Simulation summary

[r2SCAN] Ge₂Ir₂O₃ (P1̄): cell volume per atom = 14.2 Å³ per atom
[r2SCAN+rVV10] Be₆CsP₁₅Si₉ (Cm): cell volume per atom = 18.2 Å³ per atom